Calculated properties

monoclinic Sc$_{3}$AsS (#11) was studied in DFT-PBEsol, where its DOS near E$_{F}$ (about ±0.4 eV) equals 0.710 states/eV per atom.
Within DFT-PBEsol, a neutral Ba vacancy in rhombohedral BaZnCr$_{2}$O$_{8}$ (#148) (48-atom supercell, referenced to the pure elements) is found to have an E$_{form}$ of 10.63 eV.
cubic MgScIrNi (#216) was studied in r2SCAN+rVV10, where its formation energy equals -0.57 eV/atom.
A Si-for-Sb substitution (3-fold site) in stibnite Sb$_{2}$S$_{3}$ (#62) (1-in-16 replacement) was studied in rVV10, where its calculated gap between the highest occupied and lowest unoccupied levels equals 0.448 eV.
A neutral S vacancy (next to 1 Nb and 2 V) in a sheet of VMoNbS$_{6}$ (calculated in a cell of 27 atoms) was studied in HISS (remark: doubtful: the k-points may have missed a band edge, or a crossing of bands), where its calculated largest gap near E$_{F}$ equals 0.713 eV and its calculated gap between the highest occupied and lowest unoccupied levels equals 0.713 eV.
A Hg-for-In substitution in rhombohedral InAl$_{6}$Sb$_{7}$ (#160) (1-in-4 replacement) was studied in DFT (LDA) (remark: doubtful), where its net μ$_{spin}$ per cell equals 0.399 Bohr magnetons and its largest local spin magnetic moment μ$_{spin}$ equals 0.039 Bohr magnetons.
The (010) surface of FePt3Cu2 (Cmmm) (11.7 Å film) was studied in hybrid DFT (HSE06), where its DOS near E$_{F}$ (about ±0.2 eV) equals 0.301 states/eV per atom, its spin polarisation near the Fermi level equals 3.11 % and its largest local spin magnetic moment μ$_{spin}$ equals 3.819 Bohr magnetons.
a (001)-oriented orthorhombic HfTi$_{5}$In$_{6}$ surface (#71) (19.0 Å thick film) was studied in HSE12, where its work function Φ equals 4.24 eV.
Within r2SCAN+rVV10, Ag substituting for Rh in RhCu2 (P-3m1) (1 in 9) is found to have a substitutional energy of 0.52 eV.
Within MACE-MPA-0 (machine-learned potential), a neutral Ti-on-Al antisite defect (6-fold site) in trigonal Ti$_{3}$Al$_{3}$Si$_{2}$C$_{4}$ (#164) (48-atom supercell, referenced to the pure elements) is found to have an E$_{form}$ of -2.14 eV.
A Cl-for-Se substitution in 2H-NbSe$_{2}$ (1-in-16 replacement) was studied in HSE06+D3(BJ) (remark: doubtful: it includes the strain energy of another functional's geometry), where its substitutional energy equals -1.17 eV.
A neutral Si vacancy in CoTi2Si2 (P4/mbm) (30-atom cell, from the pure elements) was studied in r2SCAN+rVV10, where its E$_{form}$ equals 3.52 eV.
Ni substituting for Co in LaCo2 (Fd-3m) (1 in 16) was studied in DFT-PBEsol, where its substitutional energy equals -0.49 eV.
A Sn-for-Bi substitution (site 1 of 3) in orthorhombic Bi$_{4}$Se$_{3}$O$_{4}$ (#38) (x_Sn = 12.5%) was studied in hybrid DFT (HSE06) (remark: doubtful), where its calculated largest gap near E$_{F}$ equals 1.185 eV, its net μ$_{spin}$ per cell equals 0.000 Bohr magnetons and its largest local spin magnetic moment μ$_{spin}$ equals 0.000 Bohr magnetons.
Within DFT (r2SCAN), the (101) surface of Cu2SiSe4 (I-42m) (14.2 Å film) is found to have a specific surface energy of 0.31 J m⁻².
The (010) surface of RbBr2Cl (Cm) (12.8 Å film) was studied in mTASK, where its calculated lowest direct bandgap equals 3.145 eV.
Within v2-sregTM, neutral O in an interstitial position in trigonal TaMo$_{3}$Se$_{7}$Te (#156) (calculated in a cell of 36 atoms) (remark: doubtful: the cells may differ in a second way, such as a distortion that only some of them made, so their differences needn't come from the stated change) is found to have a DOS near E$_{F}$ (about ±0.4 eV) of 0.254 states/eV per atom.
A S-for-N substitution (next to 3 Mo and 3 V) in hexagonal TiVMo$_{2}$N$_{4}$ (#187) (1-in-16 replacement) was studied in hybrid DFT (HSE06), where its DOS near E$_{F}$ (about ±0.4 eV) equals 0.292 states/eV per atom.
Within rev-vdW-DF2, a neutral Sc vacancy (next to 2 Ge, 10 Sc and 3 Te) in Sc10Ge3Te3 (P-62m) (32-atom cell) is found to have a DOS near E$_{F}$ (about ±0.4 eV) of 0.899 states/eV per atom.
A Se-for-P substitution (site 2 of 2) in triclinic La$_{6}$As$_{2}$P$_{3}$S (#2) (1-in-9 replacement) was studied in SCAN+rVV10, where its DOS near E$_{F}$ (about ±0.4 eV) equals 0.241 states/eV per atom.
Within DFT (r2SCAN), orthorhombic Sr$_{2}$Au$_{4}$Ga$_{3}$Ge (#21) is found to have a DOS near E$_{F}$ (about ±0.4 eV) of 0.391 states/eV per atom.
Within WC, monoclinic Ag$_{2}$Pt$_{2}$AlGa (#6) is found to have a DOS near E$_{F}$ (about ±0.4 eV) of 0.261 states/eV per atom.
tetragonal KNa$_{2}$CrO$_{4}$ (#121) was studied in DFT (r2SCAN), where its cell length a equals 5.737 Å, its c-axis lattice parameter equals 7.154 Å, its density ρ equals 2.836 g/cc, its average nearest-neighbor distance ⟨d$_{NN}$⟩ equals 1.984 Å and its minimum interatomic distance equals 1.704 Å.
a (001)-oriented orthorhombic BaAg$_{2}$GeS$_{4}$ surface (#23) (11.9 Å thick film) was studied in DFT-PBEsol, where its calculated lowest direct bandgap equals 1.136 eV.
A neutral H interstitial in CaB2H8 (P42/m) (44-atom cell) was studied in hybrid DFT (HSE06), where its calculated largest gap near E$_{F}$ equals 3.692 eV and its calculated gap between the highest occupied and lowest unoccupied levels equals 0.000 eV.
Within hybrid DFT (HSE06), a (100)-oriented orthorhombic MgCd$_{2}$S$_{2}$Se surface (#44) (6.2 Å thick film) is found to have a calculated lowest direct bandgap of 2.952 eV.
trigonal Sn$_{2}$PtSe$_{6}$ (#162) was studied in rVV10, where its softest optical mode frequency at q = 0 (negative if unstable) equals 49.51 cm-1.
Within DFT (r2SCAN), rhombohedral BaAgZn$_{2}$ (#166) is found to have a cell length a of 4.529 Å and a c-axis lattice parameter of 17.33 Å.
Within r2SCAN+SOC, neutral N in an interstitial position in orthorhombic Ir$_{3}$B$_{2}$ (#43) (30-atom supercell, B-rich conditions) (remark: doubtful: it includes the strain energy of another functional's geometry) is found to have an E$_{form}$ of 3.19 eV.
a (110)-oriented orthorhombic MgZn$_{2}$O$_{3}$ surface (#20) (8.6 Å thick film) was studied in SOGGA, where its valence band maximum below the vacuum level equals 5.98 eV.
Within DFT (r2SCAN), a neutral Sb vacancy in orthorhombic Cs$_{2}$TiSb$_{2}$ (#72) (calculated in a cell of 30 atoms) is found to have a calculated largest gap near E$_{F}$ of 0.375 eV and a calculated gap between the highest occupied and lowest unoccupied levels of 0.375 eV.
tetragonal Pb$_{3}$SnSe$_{3}$Te (#99) was studied in DFT (r2SCAN), where its mean atomic volume equals 30.6 A^3/atom.